{"compound": "BP (F-43m) with a substitutional germanium concentration of 1.3×10²¹ cm⁻³ (3.12% of the boron sublattice)", "system": "neutral dopants in a periodic supercell, undoped r2SCAN lattice parameters, without SOC", "method": "LAK on r2SCAN geometries", "remark": "not checked against measurements", "dopant scattering potential for electrons (rms matrix element times cell volume, between states 0.69 Å⁻¹ apart and 0.04 eV from the band edge) [eV Å³]": 11}
{"compound": "B-doped InGaZnO₄ (R3m, 6.25% of Zn sites, 7.7×10²⁰ cm⁻³)", "system": "non-SOC calculation, crystal with distinct Ga and Zn layers, ordered array of charge-neutral dopants, local symmetry C_s, undoped lattice constants from r2SCAN", "method": "r²SCAN", "remark": "not checked against measurements; another form is close in energy, and other methods may prefer it", "dopant scattering potential for electrons (rms matrix element times cell volume, between states 0.60 Å⁻¹ apart and 1.09 eV from the band edge) [eV Å³]": 14}
{"compound": "α-Ga₂O₃ (R-3c) with 1.56 at.% of the Ga sublattice occupied by Sn (6.5×10^20 cm^-3)", "system": "neutral dopants in a periodic supercell, undoped r2SCAN lattice parameters, without SOC", "method": "r²SCAN", "remark": "not checked against measurements", "dopant scattering potential for electrons (rms matrix element times cell volume, between states 0.59 Å⁻¹ apart and 1.04 eV from the band edge) [eV Å³]": 100}
{"compound": "germanium-doped c-SrTiO₃ (Pm-3m) (Ge on 12.5% of Ti sites, 2.1×10²¹ Ge atoms per cm³)", "system": "neutral dopants in a periodic supercell, undoped r2SCAN lattice parameters, without SOC", "method": "HSE06 on r2SCAN geometries", "remark": "not checked against measurements", "dopant scattering potential for electrons (rms matrix element times cell volume, between states 0.80 Å⁻¹ apart and 0.09 eV from the band edge) [eV Å³]": 96}
{"compound": "heavily Sc-doped In₂O₃ (Ia-3) with 1.56% substitution on the In sublattice (4.8×10²⁰ cm⁻³)", "system": "periodic supercell, dopant charge state q = 0, site next to 6 O, undoped r2SCAN cell parameters, site point group 2, SOC not included", "method": "LAK on r2SCAN geometries", "remark": "not checked against measurements; another form is close in energy, and other methods may prefer it", "dopant scattering potential for electrons (rms matrix element times cell volume, between states 0.54 Å⁻¹ apart and 0.99 eV from the band edge) [eV Å³]": 66}
{"compound": "Sb-doped GaAs (F-43m, 3.4×10²⁰ cm⁻³, 1.56% of As sites substituted)", "system": "neutral dopants in a periodic supercell, undoped r2SCAN lattice parameters, without SOC", "method": "r²SCAN", "remark": "not checked against measurements", "dopant scattering potential for electrons (rms matrix element times cell volume, between states 0.96 Å⁻¹ apart and 0.43 eV from the band edge) [eV Å³]": 46}
{"compound": "α-Ga₂O₃:Zr (R-3c) with Zr_Ga on 3.12% of Ga sites, 1.3×10²¹ cm⁻³", "system": "neutral dopants in a periodic supercell, undoped r2SCAN lattice parameters, without SOC", "method": "r²SCAN", "remark": "not checked against measurements", "dopant scattering potential for electrons (rms matrix element times cell volume, between states 0.70 Å⁻¹ apart and 1.31 eV from the band edge) [eV Å³]": 42}